HSE06 on r²SCAN geometries gives an In atom (bonded to 6 O; to 5 O without the defect; 2.55 Å from the defect) at interstitial H (charge -1; as a hydroxyl; nearest metals In at 2.4 Å, In at 2.5 Å, In at 2.5 Å, In at 2.6 Å and Ga at 3.0 Å) in non-crystalline In-Ga oxide of metal composition In:Ga = 2:1 (remark: such values missed their lab check, which had only other elements; a learned potential made the glass; metals trap two of the electrons, and in HSE06 such forms are almost never as stable as charge +1; includes a lasting rearrangement of the glass) a ¹¹⁵In quadrupolar coupling constant C_Q of 117 MHz.